Crystal  Symmetry  System  Method  Remark  Result
HfTiS3Se  Cm  -  r2SCANh  -  theoretical band gap 0.97 eV
MnNi6  C2/m  -  hybrid DFT (HSE06)  -  theoretical band gap 0.00 eV
PtN2O2  R-3m  -  r2SCAN+rVV10  -  a-axis length 3.145 Å; density 6.371 g cm⁻³; avg. NN distance r_NN 1.666 Å
Al2SSe2  P-3m1  -  r2SCAN+D3(BJ)  -  average electron effective mass 0.33 mₑ
CaPdPb4  Cmcm  -  PET-OMat-S (machine-learned potential)  -  formation energy from the elements -0.28 eV atom⁻¹
Ba2As2O7  C2/m  -  DFT-PBEsol  -  average electron effective mass 0.54 mₑ
ZrPt2Se5Te  Cm  -  hybrid DFT (HSE06)  -  theoretical min. direct gap 1.016 eV
WGe  P4/nmm  -  DFT (r2SCAN)  -  theoretical band gap 0.00 eV
Nb5W4Co  P4/mmm  +1.5% biaxial strain in the (100) plane  GAM  not the ground state; doubtful  density of states within about 0.2 eV of the Fermi energy 0.817 states/eV per atom
Al4P3As  R3m  -  r2SCAN+D3(BJ)  -  harmonic average of the effective mass of holes over crystal directions 0.362 mₑ
YScAu2Si2  P3m1  at 12 GPa  DFT (r2SCAN)  -  ΔV/V -8.623 %
K2Li2HfS4  C2/m  -  PET-OMAD-S+D3(BJ) (machine-learned potential)  -  K_0 45 GPa